DFT results

Within HSE06, an O vacancy with 2 N in place of 2 O beside it near the interface of orthorhombic HfO2(100) on amorphous SiO2 (0.3 Å into the orthorhombic HfO2 from interface 1) (remark: one site in one model; a metastable level; the defect moves or rebonds away from this site; includes a wider rearrangement of the stack; this method missed its lab check) is found to have a trap level E<sub>t</sub>(+2/+1) referenced to E<sub>V</sub> of orthorhombic HfO<sub>2</sub> of 1.85 eV, a trap level E<sub>t</sub>(+1/0) referenced to E<sub>V</sub> of orthorhombic HfO<sub>2</sub> of 1.70 eV, a trap level E<sub>t</sub>(0/-1) referenced to E<sub>V</sub> of orthorhombic HfO<sub>2</sub> of 5.84 eV and a trap level E<sub>t</sub>(-1/-2) referenced to E<sub>V</sub> of orthorhombic HfO<sub>2</sub> of 4.65 eV.